Compound	Symmetry	System	Method	Remark	Result
zirconium bismuth arsenide Zr2BiAs	P6_3/mmc	magnesium-on-bismuth substitution (MgBi), 1 of 8 replaced	HSE	-	ΔE_sub 2.38 eV
antifluorite Na2Se	-	neutral hydrogen interstitial (H_{i}), 24 atoms/cell	TASK	-	theoretical occupied-unoccupied gap 1.363 eV
Cd8Zn2S2Te5Se3	C2	-	Stillinger-Weber (force field)	-	polycrystalline shear wave velocity 2.165 km s⁻¹; Θ_D (elastic) 233.9 K
hafnium tin selenide HfSnSe4	P2_1/m	2D form, 1-layer-thick film	HSE06+D3	-	E_vac − E_CBM 5.01 eV
hafnium molybdenum oxide Hf2MoO6	C2/m	-	r²SCAN	doubtful: two programs disagree under PBEsol	lattice parameter a 15.43 Å
As1 F2 O1 Sb1 Sr2 Ti2	I4mm	chlorine-on-oxygen substitution (ClO), 1 of 4 replaced	MACE-MPA-0 (machine-learned potential)	-	ΔE_sub 3.85 eV
indium selenide InSe	-	slab cut parallel to the (001) plane, ~9 Å thick, outermost In replaced by Pb	DFT-LDA	-	work function 3.75 eV
Ti-Ta-Nb compound Ti5Ta2Nb	Fmm2	neutral tantalum antisite on the niobium site (TaNb), 32 atoms/cell	r²SCAN	-	average outward relaxation of the first-neighbor shell around the defect -0.005 Å; maximum host-atom displacement Δr_max 0.027 Å
barium lanthanum zirconium oxide Ba2LaZrO6	C2/m	-	r²SCAN	-	N(E) within ~0.4 eV of E_F 0.906 states/eV per atom
h-TiAl2	-	cobalt-on-aluminum substitution (CoAl) (site 3 of 3), 1 of 24 replaced	HSE	-	ΔE_sub 1.29 eV
zirconium molybdenum nitride ZrMoN2	Pnma	(0 1 0) slab, 7.6 Å slab	DFT-LDA	-	N(E) within ~0.2 eV of E_F 0.438 states/eV per atom
Mn2ZnC	R3m	(11-20) surface, 7.0 Å film	HSE	doubtful	work function 4.05 eV